First-principles data

Q: What does r²SCAN give for HfZrCTe (P-6m2)?
A: The ε″ (interband, 0.5 eV) is 41, the ε″ (interband, 0.75 eV) is 36, the ε″ (interband, 1 eV) is 29, the ε″ (interband, 1.25 eV) is 26, the ε″ (interband, 1.5 eV) is 21 and the ε″ (interband, 2 eV) is 13.

Q: What does r²SCAN give for BBO (Imma)?
A: The electron effective mass for density of states calculations is 1.5 m_e, the effective density of states at the conduction band edge at 300 K is 4.4e+19 per cm³, the energy distance from the lowest conduction band to the next is 0.67 eV, the hole effective mass is 2.2 m_e, the hole DOS mass mdh is 3.2 m_e and the valence-band effective DOS at 300 K is 1.5e+20 per cm³.